DFT results

Q: What does ωB97M-V//ωB97X-D3(BJ) give for gaseous CH3CH2CH2CH2CH2CH2 (remark: not checked against measurements)?
A: The adiabatic electron affinity Eea is 0.03 eV.

Q: What does ωB97M-V//ωB97X-D3(BJ) give for gaseous GeMe3(O2CH) (name: (formato)trimethylgermane) (remark: not checked against measurements; the ion is at best metastable)?
A: The AEA (anion consists of loosely bound fragments) is -0.60 eV and the vertical detachment energy (VDE) of the anion as a loosely bound fragment complex is 3.07 eV.

Task: estimate the ωB97M-V//ωB97X-D3(BJ) result for gaseous SbH2(vinyl) (name: dihydrido(vinyl)antimony) (remark: not checked against measurements; the ion is at best metastable).
Answer: adiabatic electron affinity Eea -0.53 eV and vertical detachment energy of the anion 0.54 eV

Task: estimate the r²SCAN-D4//ωB97X-D3(BJ) result for gaseous SnH3(NEt2) (name: (diethylamido)trihydridotin) (remark: not checked against measurements; the ion is at best metastable).
Answer: adiabatic electron affinity Eea 0.04 eV and vertical detachment energy of the anion 1.29 eV

Task: estimate the r²SCAN-D4//ωB97X-D3(BJ) result for gaseous Te(iPr)2 (name: diisopropyltellurium) (remark: not checked against measurements; the ion is at best metastable).
Answer: AEA (anion consists of loosely bound fragments) 0.13 eV and vertical detachment energy (VDE) of the anion as a loosely bound fragment complex 1.78 eV

Q: What does PBE0-D3(BJ)//ωB97X-D3(BJ) give for gaseous AuCl(PMe3) (name: chloro(trimethylphosphine)gold) (remark: not checked against measurements; the ion is at best metastable; a dipole-bound anion wouldn't show in this basis)?
A: The AEA (anion consists of loosely bound fragments) is -0.64 eV.

Q: What does B2GP-PLYP-D3(BJ)//ωB97X-D3(BJ) give for gaseous P2H4 (name: diphosphane) (remark: not checked against measurements; the ion is at best metastable)?
A: The adiabatic electron affinity Eea is -0.34 eV and the vertical detachment energy of the anion is 0.68 eV.

Q: What does ωB97M-V//ωB97X-D3(BJ) give for gaseous Ta(GeH3)Cl3 (name: trichloro(germyl)tantalum) (remark: not checked against measurements)?
A: The adiabatic electron affinity Eea is 2.13 eV.